Formula  Symmetry  System  Theory  Result
hexagonal Ta4ZnC2S  P-6m2, no. 187  -  SG4  volume per atom 13.6 Å^3/atom
rhombohedral LaSc2AlN4  R3m, no. 160  -  PBEsol  elastic constant C33 409.6 GPa; elastic constant C44 103.0 GPa; isotropic Poisson ratio (VRH) 0.276; polycrystalline P-wave velocity 7.571 km s⁻¹; isotropic aggregate VS 4.214 km s⁻¹; elastic-constant Debye temperature TD 612.0 K
SbBr3  P-1  at 1 GPa  evGW0@r2SCAN  calculated minimum direct energy gap 3.198 eV
hexagonal Au3InSb  P-6m2, no. 187  -  WC  volume per atom 21.9 Å^3/atom
orthorhombic Y2Ga3N5  Imm2, no. 44  -  r2SCAN  isotropic aggregate VS 3.596 km s⁻¹; elastic-constant Debye temperature TD 509.8 K
rhombohedral Mg2Cd3SSe4  R3m, no. 160  -  PBEsol  elastic-constant Debye temperature TD 207.2 K
tetragonal PdZnF4  I-4, no. 82  -  PBEsol  volume per atom 15.5 Å^3/atom
rhombohedral Y3Sc2Al2N7  R-3m, no. 166  -  optB88-vdW  calculated minimum direct energy gap 0.954 eV